Simulation summary

| Compound | System | Theory | Remark | Average displacement of the anions with respect to the cations [Å] | Effective charge of an anion over its travel [e] |
|---|---|---|---|---|---|
| Si-substituted Pca2₁ ZrO2, 6.25% of cation sites | (001) film, -2% biaxial strain, Zr30Si2O64 SQS cell, homogeneous polarization switching via Pbcm with O crossing the cation planes | r2SCAN+rVV10 | - | 0.802 | -1.99 |
| vacancy-compensated Ga-doped Pca2₁ Hf0.5Zr0.5O2, Ga on 6.25% of cation sites and vacancies on 1.56% of O sites | ε = +2% (biaxial), (001) film, Hf15Zr15Ga2O63 SQS supercell, uniform P reversal along the tetragonal-mediated path | r2SCAN+rVV10 | the tetragonal structure is distorted | 0.425 | -1.87 |
| vacancy-compensated Ba-doped Pca2₁ HfO2, Ba on 3.12% of cation sites and vacancies on 1.56% of O sites | ε = +2% (biaxial), (111) film, Hf31BaO63 SQS supercell, uniform P reversal along the tetragonal-mediated path | r2SCAN+rVV10 | the tetragonal structure is no minimum here, so the path may pass by others | 0.478 | -1.94 |
| polar orthorhombic (Pca21) Hf0.5Zr0.5O2 with Y on 6.25% of the cation sites and Ta on 6.25% of the cation sites | stress-free, one quasi-random Hf14Zr14Y2Ta2O64 cell, uniform polarization reversal through the tetragonal structure | r2SCAN+rVV10 | - | 0.568 | -1.96 |
| Te-substituted Pca2₁ HfO2, 3.12% of cation sites | zero pressure, single Hf31TeO64 SQS realization, uniform (no nucleation or domain walls) switching through the tetragonal phase | r2SCAN+rVV10 | - | 0.564 | -1.91 |
| polar orthorhombic (Pca21) HfO2 with Si on 6.25% of the cation sites | (111) film at +2% biaxial strain, one quasi-random Hf30Si2O64 cell, uniform polarization reversal with the polar and spacer layers swapping roles | r2SCAN+rVV10 | the polar phase is strongly distorted | 0.333 | -1.88 |
| polar orthorhombic (Pca21) ZrO2 with Gd on 3.12% of the cation sites and Nb on 3.12% of the cation sites | zero pressure, single Zr30GdNbO64 SQS realization, uniform (no nucleation or domain walls) switching through the tetragonal phase | r2SCAN+rVV10 | - | 0.575 | -1.97 |
| Ce-doped polar orthorhombic (Pca2_1) ZrO2 with Ce on 6.25% of cation sites, the dopants filling adjacent cation planes normal to the polar phase's c axis in turn | Zr30Ce2O64 cell relaxed to zero stress, spatially uniform P reversal passing through the tetragonal configuration | r2SCAN+rVV10 | - | 0.556 | -1.96 |
| Ce-substituted Pca2₁ Hf0.5Zr0.5O2, 6.25% of cation sites | (001) film, -3% biaxial strain, Hf15Zr15Ce2O64 SQS cell, homogeneous polarization switching with polar and spacer layers interchanged | r2SCAN+rVV10 | - | 0.599 | -2.06 |
| Mg-Ta co-doped wurtzite AlN with 16.7% Mg and 8.33% Ta on the cation sites | (0001) epitaxial film, biaxial strain of 0%, alloy modelled by one Al36Mg8Ta4N48 SQS, spatially uniform P reversal passing through hexagonal BN-like layers | r2SCAN+rVV10 | - | 1.161 | -3.01 |
| vacancy-compensated B-doped Pca2₁ Hf0.5Zr0.5O2, B on 12.5% of cation sites and vacancies on 3.12% of O sites | unstressed, one Hf14Zr14B4O62 SQS, uniform polarization inversion, SA-type oxygen displacement across the cation planes, Pbcm structure on the path | r2SCAN+rVV10 | - | 0.846 | -2.01 |
| polar orthorhombic (Pca21) HfO2 | (101)-oriented film under +1% epitaxial (biaxial) strain, coherent switching in which polar and spacer layers interchange | r2SCAN+rVV10 | - | 0.556 | -1.94 |
| ZrO2:(Sc,F) in the polar Pca2₁ phase, 3.12% cation-site Sc and 1.56% anion-site F | unstressed, one Zr31ScO63F SQS, uniform polarization inversion, SA-type oxygen displacement across the cation planes, Pbcm structure on the path | r2SCAN+rVV10 | - | 0.697 | -1.99 |
| polar orthorhombic Pca2_1 phase of ZrO2 with 12.5% of its cations replaced by Y plane by plane in adjacent planes normal to its a axis and 3.12% of its O sites vacant for charge compensation | Zr28Y4O62 cell at zero stress, coherent polarization reversal in which polar layers become spacers and vice versa | r2SCAN+rVV10 | the polar phase is strongly distorted | 0.435 | -1.98 |
| wurtzite Al0.67Sc0.33N containing 16.7 at.% lanthanum relative to total cations | (0001) epitaxial film, biaxial strain of +1%, alloy modelled by one Al24Sc16La8N48 SQS, spatially uniform P reversal passing through hexagonal BN-like layers | r2SCAN+rVV10 | - | 0.966 | -3.04 |
| Ce-substituted Pca2₁ Hf0.25Zr0.75O2, 6.25% of cation sites | unstressed, one Zr23Hf7Ce2O64 SQS, uniform polarization inversion, SA-type oxygen displacement across the cation planes, Pbcm structure on the path | r2SCAN+rVV10 | - | 0.715 | -2.03 |
| polar orthorhombic (Pca21) HfO2 with Ce on 6.25% of the cation sites | (111) film at -3% biaxial strain, one quasi-random Hf30Ce2O64 cell, uniform polarization reversal with oxygen crossing the cation planes, through Pbcm | r2SCAN+rVV10 | - | 0.662 | -2.04 |
| polar orthorhombic (Pca21) HfO2 with Al on 6.25% of the cation sites and compensating vacancies on 1.56% of the O sites | (001) film at +1% biaxial strain, one quasi-random Hf30Al2O63 cell, uniform polarization reversal with oxygen crossing the cation planes, through Pbcm | r2SCAN+rVV10 | - | 0.762 | -2.05 |
| wurtzite AlN with In on 25% of the cation sites | stress-free, one quasi-random Al36In12N48 cell, uniform polarization reversal through the layered hexagonal structure | r2SCAN+rVV10 | - | 1.233 | -2.97 |
| Pca21-phase ZrO2 in which Ce fills adjacent cation planes normal to a in turn, on 12.5% of the cation sites | unclamped Zr28Ce4O64 supercell, homogeneous polarization inversion via centrosymmetric Pbcm, O shifting across the cation planes | r2SCAN+rVV10 | - | 0.723 | -2.04 |
| Si-doped polar orthorhombic (Pca2_1) HfO2 with Si on 6.25% of the cation sites and uncompensated vacancies on 3.12% of the O sites | unstressed, one Hf30Si2O62 SQS, uniform polarization inversion, SA-type oxygen displacement across the cation planes, Pbcm structure on the path | r2SCAN+rVV10 | - | 0.776 | -2.09 |
| ZrO2 (polar orthorhombic, Pca2_1) co-doped with Gd on 12.5% and Ti on 6.25% of cation sites, with charge-compensating vacancies on 3.12% of the O sublattice | unstressed, one Zr26Gd4Ti2O62 SQS, uniform polarization inversion, SA-type oxygen displacement across the cation planes, Pbcm structure on the path | r2SCAN+rVV10 | the polar phase is strongly distorted | 0.776 | -1.99 |
| polar orthorhombic (Pca21) ZrO2 with Ca on 3.12% of the cation sites and compensating vacancies on 1.56% of the O sites | (111) film at +1% biaxial strain, one quasi-random Zr31CaO63 cell, uniform polarization reversal through the tetragonal structure | r2SCAN+rVV10 | - | 0.510 | -1.97 |
| HfO2 (polar orthorhombic, Pca2_1) co-doped with Y on 6.25% and Si on 3.12% of cation sites, with charge-compensating vacancies on 1.56% of the O sublattice | stress-free cell, one SQS of composition Hf29Y2SiO63, uniform +P to -P reversal, polar ↔ spacer layers | r2SCAN+rVV10 | includes an atom's hop to another site | 0.482 | -1.94 |